Simulation summary

* LiFeSSe (P3m1): DFT-r2SCAN volume 18 Å³ per atom
* zinc-blende ScN, neutral scandium vacancy (V_Sc), 32-atom supercell, N-rich conditions: DFT-PBE formation energy 6.1 eV
* AuCu₃Sn₄ (Cmce): LAK (remark: doubtful: it includes the strain energy of another functional's geometry) formation energy 0.1 eV per atom
* Ga₃AlAs₃Sb (Pmm2): PET-OMat-S (machine-learned potential) formation energy -0.3 eV per atom
* Hf2VRh (P4/mmm): DFT-PBEsol lattice constant a 3.205 Å, lattice constant c 6.548 Å, density 12.61 g/cm³, mean distance to the nearest neighbour 2.793 Å, shortest distance between two atoms 2.791 Å
* ordered CuIn₀.₅Al₁.₅ (Fmm2), (110) facet, film thickness 6.5 Å: DFT-PBE work function 4.4 eV
* AuAg (P6̄m2), neutral gold interstitial (Auᵢ), 36-atom supercell: DFT-PBE largest shift of a host atom 0.939 Å
* IrPtO4 (P-421m), (100) surface, 9.1 Å film: DFT (LDA) work function 6.8 eV
* SnSSe (P6̄m2): r²SCAN+rVV10 (remark: doubtful: it relaxed to a cell whose proportions differ from the given one's by over 8%) density of states within about 0.4 eV of the Fermi level 0.230 states/eV per atom
* InAlAsSb (R3m), (112̄0) facet, film thickness 8.6 Å: PBE+D3(BJ) ionization energy 4.9 eV
* V₂CSi (R3̄m), (112̄0) facet, film thickness 8.6 Å: DFT-PBEsol surface energy 2.6 J/m²
* Li₂NbBiO₆ (R3), rhenium substituting for niobium (Re_Nb), substituted fraction x = 1/4: HSE06@PBE calculated widest gap near the Fermi level 1.855 eV, calculated gap between filled and empty levels 1.855 eV
* Sn₃S₂Se₄ (C2/m): PBE+D3(BJ) mean spacing of the layers 5.965 Å
* TiHfCN (R3m): SevenNet-l3i5 (machine-learned potential) formation energy -1.4 eV per atom
* HfZrTi₂O₈ (Cmm2), bismuth substituting for hafnium (Bi_Hf), substituted fraction x = 1/4: MACE-MPA-0 (machine-learned potential) substitution energy 7.7 eV
* ordered Ga₀.₂Al₀.₈P (Imm2): MACE-MPA-0+D3(BJ) (machine-learned potential) (remark: without LO-TO splitting) highest zone-center phonon 455 cm⁻¹
* NiTeSe (P3m1), Fe substituting for Ni, 1 in 9: rev-vdW-DF2 (remark: doubtful) net spin moment of the cell 0.541 μB
* SiNb₂N₃ (P3̄m1), (101̄0) facet, film thickness 5.0 Å: DFT-PBE calculated band gap 0.0 eV
* K₂Ag₈Te₃Se₃ (Pmm2): DFT-PBEsol density of states within about 0.4 eV of the Fermi level 0.342 states/eV per atom
* fluorite CaF₂, indium substituting for calcium (In_Ca), substituted fraction x = 1/8: DFT (LDA) calculated widest gap near the Fermi level 4.160 eV, calculated gap between filled and empty levels 0.000 eV; vs lab value: undoped CaF2 (fluorite, Fm-3m): band gap = 12.0 eV
* ordered Si₀.₅Sn₀.₅ (I4̄m2): MS2 density of states within about 0.4 eV of the Fermi level 0.086 states/eV per atom
* Hf₆CN₅ (P2/m), antimony substituting for hafnium (Sb_Hf) (site 2 of 4), 16.7% Sb doping: DFT-PBEsol lattice constant a 5.646 Å, lattice constant b 3.217 Å, lattice constant c 7.962 Å, mean distance from the doped site to its 6 nearest neighbours 2.402 Å, change in volume per atom 5.020 %
* MgGeN₂ (P3m1), (112̄0) facet, film thickness 4.8 Å: DFT-PBEsol electron affinity 4.4 eV
* ZnSe, (10-10) film, approximately 14 Å thick: DFT-PBEsol ionization energy 5.7 eV